{"formula": "VRuFeO6", "sg": "P42nm", "xc": "PBE+U", "lattice constant a [Å]": 4.579, "lattice constant c [Å]": 9.113}
{"formula": "Pt6PdSi2", "sg": "P-62m", "xc": "GGA-PBEsol", "formation energy [eV/atom]": -0.29}
{"formula": "GaBN2", "sg": "P-4m2", "xc": "GGA-PBEsol", "hole effective mass mh* harmonically averaged over directions [m_e]": 0.539, "shear modulus (VRH average) [GPa]": 179.4, "Hill-averaged Young's modulus [GPa]": 439.0, "C11 [GPa]": 529.8, "C12 [GPa]": 60.91}
{"formula": "GeMoCSn", "sg": "R3m", "xc": "LDA", "electronic density of states near the Fermi level (within about 0.2 eV) [states/eV per atom]": 0.819, "mean Fermi velocity ⟨vF⟩ [10⁵ m/s]": 4.074}
{"formula": "ZrY2Ba", "sg": "P-6m2", "case": "uniaxial strain ∥ [1-100]: +1%", "xc": "r²SCAN", "remark": "doubtful", "mean Fermi velocity ⟨vF⟩ [10⁵ m/s]": 2.680}
{"formula": "SnSi3Ge4", "sg": "P3m1", "case": "+3.6% biaxial strain in the (0001) plane", "xc": "MACE-MPA-0 (machine-learned potential)", "E_strain [meV per atom]": 24.27, "mean in-plane stress (negative in compression) [GPa]": 4.320}
{"formula": "Zn2STe", "sg": "P63mc", "xc": "r²SCAN", "lowest Γ-point phonon frequency excluding acoustic modes (imaginary reported as negative) [cm^-1]": 36.57}
{"formula": "gallium monoselenide", "case": "freestanding sheet", "xc": "GGA-PBEsol", "me* [m_e]": 0.15}
{"formula": "Li3InO2", "sg": "Cmce", "xc": "GGA-PBEsol", "mass per unit volume [g/cm3]": 3.587, "average nearest-neighbour interatomic distance [Å]": 1.977, "lattice constant a [Å]": 7.498, "lattice parameter b [Å]": 6.450, "lattice constant c [Å]": 6.420, "average Li-site bond length (2 nearest neighbors) [Å]": 1.938}
{"formula": "Ti3HfSi4", "sg": "Pm", "case": "Pm configuration, 40% heteroatomic pairs", "xc": "GGA-PBE", "electronic density of states near the Fermi level (within about 0.4 eV) [states/eV per atom]": 0.402, "relative energy vs. P21/m ordering [meV per atom]": 0.030}
{"formula": "Ti3ZrSi4", "sg": "Pmc21", "case": "Pmc21 configuration, 40% heteroatomic pairs", "xc": "GGA-PBEsol", "volume per atom [Å^3/atom]": 15.3}
{"formula": "SiSnGe2O8", "sg": "Cmmm", "xc": "GGA-PBE", "calculated bandgap [eV]": 1.81}